DFT results

HSE06 on r²SCAN geometries run on amorphous In-Ga-O with In:Ga = 1:2, In atom (neighbours O at 2.05, 2.09, 2.10, 2.13 and 2.54 Å; nearest metal Ga at 3.08 Å; 5.06 Å from the defect) at an O vacancy (charge +1; the missing O was bonded to 3 Ga; nearest metals Ga at 2.0 Å, Ga at 2.1 Å, Ga at 2.4 Å, Ga at 2.8 Å and Ga at 3.3 Å) (remark: a learned potential made the glass; this form is never the stable one in HSE06) finished: s-channel spin population in the atom's projector augmented-wave sphere = 0.008 electrons, p contribution to the atom's net spin in its projector augmented-wave (PAW) sphere = 0.004 electrons, net spin of d character in the atom's projector augmented-wave sphere = 0.001 electrons
r²SCAN run on amorphous Ga2O3, O atom (neighbours Ga at 1.87 Å (which has 5 O), Ga at 1.89 Å (5 O), Ga at 1.93 Å (3 O); 2.9 Å from the defect) at an O vacancy (charge +1; the missing O was bonded to 3 Ga; nearest metals Ga at 1.6 Å, Ga at 2.8 Å, Ga at 2.9 Å, Ga at 3.2 Å and Ga at 3.3 Å) (remark: a learned potential made the glass; this form is never the stable one in HSE06) finished: s-channel spin population in the atom's projector augmented-wave sphere = 0.004 electrons, p contribution to the atom's net spin in its projector augmented-wave (PAW) sphere = 0.051 electrons
HSE06 on r²SCAN geometries run on low-density a-InGaZnO4 (ρ = 5.24 g/cm³), O atom (neighbours Ga at 1.79 Å (which has 4 O), Ga at 1.82 Å (3 O), Zn at 1.96 Å (4 O); 2.84 Å from the defect) at an O vacancy (charge +1; the missing O was bonded to 1 Ga and 2 Zn; nearest metals Ga at 1.9 Å, Zn at 2.3 Å, Zn at 2.3 Å, Zn at 3.1 Å and In at 3.7 Å) (remark: a learned potential made the glass; this form is never the stable one in HSE06) finished: s-channel spin population in the atom's projector augmented-wave sphere = 0.008 electrons, p contribution to the atom's net spin in its projector augmented-wave (PAW) sphere = 0.047 electrons
HSE06 on r²SCAN geometries run on amorphous In-Zn-O with In:Zn = 1:3, In atom (neighbours O at 2.07, 2.10, 2.13, 2.19 and 2.27 Å; nearest metal Zn at 2.98 Å; 4.03 Å from the defect) at an O vacancy (charge +1; the missing O was bonded to 2 In and 2 Zn; nearest metals Zn at 1.8 Å, In at 2.1 Å, Zn at 2.2 Å, In at 2.9 Å and Zn at 3.0 Å) (remark: a learned potential made the glass; it may ionize in a larger cell; this form is never the stable one in HSE06) finished: s-channel spin population in the atom's projector augmented-wave sphere = 0.002 electrons, p contribution to the atom's net spin in its projector augmented-wave (PAW) sphere = 0.001 electrons, net spin of d character in the atom's projector augmented-wave sphere = 0.000 electrons
LAK on r²SCAN geometries run on amorphous Ga-Zn oxide (Ga:Zn = 5:1), Ga atom (neighbours O at 1.82, 1.85, 1.93 and 2.12 Å; nearest metal Ga at 2.78 Å; 1.74 Å from the defect) with the most spin in its sphere at an O vacancy (charge +1; the missing O was bonded to 2 Ga and 1 Zn; nearest metals Ga at 1.6 Å, Ga at 1.7 Å, Zn at 2.2 Å, Ga at 2.9 Å and Ga at 3.2 Å) (remark: a learned potential made the glass; this form is never the stable one in HSE06) finished: s-channel spin population in the atom's projector augmented-wave sphere = 0.064 electrons, p contribution to the atom's net spin in its projector augmented-wave (PAW) sphere = 0.055 electrons, net spin of d character in the atom's projector augmented-wave sphere = 0.010 electrons
HSE06 on r²SCAN geometries run on amorphous In-Zn-O with In:Zn = 1:5, O atom (neighbours Zn at 1.97 Å (which has 3 O), Zn at 1.97 Å (4 O), Zn at 2.11 Å (4 O), In at 2.15 Å (5 O); 3.37 Å from the defect) at an O vacancy (charge +1; the missing O was bonded to 1 In and 3 Zn; nearest metals Zn at 1.7 Å, Zn at 2.3 Å, Zn at 2.4 Å, In at 2.6 Å and Zn at 3.3 Å) (remark: a learned potential made the glass; this form is never the stable one in HSE06) finished: s-channel spin population in the atom's projector augmented-wave sphere = 0.006 electrons, p contribution to the atom's net spin in its projector augmented-wave (PAW) sphere = 0.066 electrons
HSE06 on r²SCAN geometries run on amorphous In-Ga oxide (In:Ga = 2:1), In atom (neighbours O at 2.07, 2.11, 2.23, 2.26 and 2.30 Å; nearest metal Ga at 3.14 Å; 4.44 Å from the defect) at an O vacancy (charge +1; the missing O was bonded to 1 In and 2 Ga; nearest metals Ga at 2.0 Å, In at 2.1 Å, Ga at 2.6 Å, Ga at 2.9 Å and In at 3.6 Å) (remark: a learned potential made the glass; the structure isn't a minimum in HSE06; it may ionize in a larger cell; this form is never the stable one in HSE06) finished: s-channel spin population in the atom's projector augmented-wave sphere = 0.016 electrons, p contribution to the atom's net spin in its projector augmented-wave (PAW) sphere = 0.005 electrons, net spin of d character in the atom's projector augmented-wave sphere = 0.000 electrons
r²SCAN run on amorphous phase of In-Ga-Zn-O with 1:2:1 cation stoichiometry, O atom (neighbours Zn at 2.10 Å (which has 4 O), In at 2.13 Å (6 O), In at 2.17 Å (4 O), In at 2.18 Å (6 O); 3.39 Å from the defect) at an O vacancy (charge +1; the missing O was bonded to 1 In and 2 Zn; nearest metals Zn at 1.8 Å, In at 1.8 Å, Zn at 1.9 Å, Ga at 3.5 Å and Ga at 3.7 Å) (remark: a learned potential made the glass; this form is never the stable one in HSE06) finished: s-channel spin population in the atom's projector augmented-wave sphere = 0.007 electrons, p contribution to the atom's net spin in its projector augmented-wave (PAW) sphere = 0.055 electrons
r²SCAN run on amorphous In-Ga-Zn oxide (In:Ga:Zn = 1:3:2), Ga atom (neighbours O at 1.81, 1.85 and 1.85 Å; nearest metal In at 2.83 Å; 2.79 Å from the defect) with the most spin in its sphere at an O vacancy holding one H (charge 0; as H on metal; the missing O was bonded to 2 Ga and 1 Zn; nearest metals Ga at 1.7 Å, Zn at 2.0 Å, Ga at 2.8 Å, Ga at 3.3 Å and Ga at 3.3 Å) (remark: a learned potential made the glass; it may ionize in a larger cell; this form is never the stable one in HSE06) finished: s-channel spin population in the atom's projector augmented-wave sphere = 0.095 electrons, p contribution to the atom's net spin in its projector augmented-wave (PAW) sphere = 0.091 electrons, net spin of d character in the atom's projector augmented-wave sphere = 0.008 electrons
r²SCAN run on amorphous Ga-Zn-O with Ga:Zn = 1:2, O atom (neighbours Zn at 1.94 Å (which has 4 O), Zn at 1.99 Å (4 O), Zn at 2.02 Å (4 O), Zn at 2.06 Å (5 O); 2.35 Å from the defect) at interstitial H (charge 0; as H on metal; nearest metals Zn at 1.7 Å, Zn at 1.8 Å, Zn at 1.9 Å, Zn at 2.8 Å and Zn at 3.5 Å) (remark: a learned potential made the glass; the structure isn't a minimum in HSE06; this form is never the stable one in HSE06) finished: s-channel spin population in the atom's projector augmented-wave sphere = 0.006 electrons, p contribution to the atom's net spin in its projector augmented-wave (PAW) sphere = 0.126 electrons
LAK on r²SCAN geometries run on amorphous In-Ga oxide (In:Ga = 3:1), O atom (neighbours Ga at 1.88 Å (which has 4 O), Ga at 1.88 Å (3 O), In at 2.13 Å (6 O); 2.85 Å from the defect) at an O vacancy (charge +1; the missing O was bonded to 2 In and 1 Ga; nearest metals Ga at 1.8 Å, In at 2.1 Å, In at 2.7 Å, In at 2.9 Å and In at 3.7 Å) (remark: a learned potential made the glass; this form is never the stable one in HSE06) finished: s-channel spin population in the atom's projector augmented-wave sphere = 0.007 electrons, p contribution to the atom's net spin in its projector augmented-wave (PAW) sphere = 0.066 electrons
HSE06 on r²SCAN geometries run on amorphous In-Ga-O with In:Ga = 1:5, O atom (neighbours Ga at 1.88 Å (which has 4 O), Ga at 1.92 Å (3 O), Ga at 1.96 Å (5 O); 2.39 Å from the defect) at an O vacancy (charge +1; the missing O was bonded to 1 In and 2 Ga; nearest metals Ga at 1.5 Å, Ga at 2.5 Å, In at 2.6 Å, In at 3.4 Å and Ga at 3.6 Å) (remark: a learned potential made the glass; this form is never the stable one in HSE06) finished: s-channel spin population in the atom's projector augmented-wave sphere = 0.010 electrons, p contribution to the atom's net spin in its projector augmented-wave (PAW) sphere = 0.051 electrons
HSE06 on r²SCAN geometries run on amorphous Ga-Zn oxide (Ga:Zn = 2:1), Ga atom (neighbours O at 1.85, 1.88, 1.89 and 1.96 Å; H at 1.88 and 2.13 Å; nearest metal Ga at 2.98 Å; 1.88 Å from the defect) at an O vacancy holding two H (charge +1; as two H on metals; the missing O was bonded to 2 Ga and 1 Zn; nearest metals Zn at 1.8 Å, Ga at 1.9 Å, Ga at 2.2 Å, Ga at 3.0 Å and Ga at 3.3 Å) (remark: a learned potential made the glass; the structure isn't a minimum in HSE06; this form is never the stable one in HSE06) finished: s-channel spin population in the atom's projector augmented-wave sphere = -0.003 electrons, p contribution to the atom's net spin in its projector augmented-wave (PAW) sphere = 0.002 electrons, net spin of d character in the atom's projector augmented-wave sphere = 0.013 electrons
HSE06 on r²SCAN geometries run on amorphous In-Ga-Zn oxide (In:Ga:Zn = 1:1:2), In atom (neighbours O at 2.03, 2.14, 2.18, 2.23, 2.26 and 2.55 Å; nearest metal Ga at 2.86 Å; 4.3 Å from the defect) at an O vacancy (charge +1; the missing O was bonded to 2 Ga and 1 Zn; nearest metals Ga at 1.5 Å, Ga at 1.8 Å, Zn at 2.0 Å, In at 3.2 Å and Zn at 3.2 Å) (remark: a learned potential made the glass; the structure isn't a minimum in HSE06; this form is never the stable one in HSE06) finished: s-channel spin population in the atom's projector augmented-wave sphere = 0.002 electrons, p contribution to the atom's net spin in its projector augmented-wave (PAW) sphere = 0.000 electrons, net spin of d character in the atom's projector augmented-wave sphere = 0.001 electrons
r²SCAN run on amorphous phase of In-Ga-Zn-O with 5:1:6 cation stoichiometry, H atom (neighbours Zn at 1.65 Å (which has 3 O), In at 1.88 Å (5 O); nearest O at 2.44 and 2.66 Å) at an O vacancy holding one H (charge 0; as H on metal; the missing O was bonded to 1 In and 3 Zn; nearest metals Zn at 1.9 Å, Zn at 2.0 Å, In at 2.2 Å, Zn at 2.2 Å and Zn at 3.1 Å) (remark: a learned potential made the glass; it may ionize in a larger cell; this form is never the stable one in HSE06) finished: s-channel spin population in the atom's projector augmented-wave sphere = 0.007 electrons
HSE06 on r²SCAN geometries run on amorphous In-Zn-O with In:Zn = 1:2, Zn atom (neighbours O at 1.91, 1.92 and 1.95 Å; nearest metal In at 2.84 Å; 1.73 Å from the defect) at an O vacancy (charge +1; the missing O was bonded to 2 In and 1 Zn; nearest metals Zn at 1.7 Å, In at 1.8 Å, In at 2.3 Å, In at 3.3 Å and Zn at 3.6 Å) (remark: a learned potential made the glass; this form is never the stable one in HSE06) finished: s-channel spin population in the atom's projector augmented-wave sphere = 0.031 electrons, p contribution to the atom's net spin in its projector augmented-wave (PAW) sphere = 0.051 electrons, net spin of d character in the atom's projector augmented-wave sphere = 0.010 electrons